First-principles data

Ti2VSi3 (space group #38) by PET-MAD-S 1.6 (machine-learned potential) → formation energy -0.5 eV per atom